DFT results

According to r2SCAN, a Zn atom (with a share of the trapped electrons; neighbours O at 1.95, 2.00 and 2.09 Å; nearest metal Zn at 2.59 Å; 4.69 Å from the defect) at interstitial H (charge -1; as a hydroxyl; nearest metals Zn at 2.3 Å, Zn at 2.5 Å, Zn at 2.5 Å, Zn at 2.6 Å and Ga at 2.9 Å) in amorphous 1:1:4 indium-gallium-zinc oxide (remark: not checked against measurements; a learned potential made the glass; it may ionize in a larger cell; metals trap two of the electrons, and in HSE06 such forms are almost never as stable as charge +1; includes a lasting rearrangement of the glass; without the cell's charged background, about 0.2 eV higher per unit of positive charge; with the core hole its sign may differ) has an initial-state Zn 1s binding-energy shift (relative to its element's mean in the defect-free film) of 0.76 eV and an initial-state Zn 1s binding-energy shift (relative to the same atom without the defect) of 0.65 eV. At the r2SCAN level, a Zn atom (bonded to 4 O; 3.96 Å from the defect) at an O vacancy (charge 0; the missing O was bonded to 1 Ga and 3 Zn; nearest metals Ga at 1.4 Å, Zn at 1.7 Å, Zn at 1.7 Å, Zn at 2.3 Å and Zn at 3.3 Å) in amorphous 1:1:2 indium-gallium-zinc oxide (remark: not checked against measurements; a learned potential made the glass; with the core hole its sign may differ) shows an initial-state Zn 1s binding-energy shift (relative to its element's mean in the defect-free film) of -0.22 eV and an initial-state Zn 1s binding-energy shift (relative to the same atom without the defect) of 0.01 eV. At the r2SCAN level, a Zn atom (bonded to 3 O and 1 H; to 4 O without the defect; 1.80 Å from the defect) at an O vacancy holding one H (charge -1; as H on metal; the missing O was bonded to 1 Ga and 3 Zn; nearest metals Zn at 1.6 Å, Zn at 1.8 Å, Ga at 1.9 Å, Zn at 2.0 Å and In at 3.4 Å) in amorphous InGaZnO4 (remark: not checked against measurements; a learned potential made the glass; metals trap two of the electrons, and in HSE06 such forms are almost never as stable as charge +1; without the cell's charged background, about 0.2 eV higher per unit of positive charge; with the core hole its sign may differ) shows an initial-state Zn 1s binding-energy shift (relative to its element's mean in the defect-free film) of 0.69 eV and an initial-state Zn 1s binding-energy shift (relative to the same atom without the defect) of 0.49 eV. According to r2SCAN, a Zn atom (bonded to 4 O; 3.74 Å from the defect) at interstitial H (charge -1; as H on metal; nearest metals Zn at 1.6 Å, Zn at 2.4 Å, Zn at 2.4 Å, Zn at 2.7 Å and Zn at 3.2 Å) in amorphous oxide of In and Zn in the atomic ratio 1:3 (remark: not checked against measurements; a learned potential made the glass; usually not the lowest form at this charge; includes a lasting rearrangement of the glass; without the cell's charged background, about 0.2 eV higher per unit of positive charge; with the core hole its sign may differ) has an initial-state Zn 1s binding-energy shift (relative to its element's mean in the defect-free film) of -0.19 eV and an initial-state Zn 1s binding-energy shift (relative to the same atom without the defect) of 0.04 eV.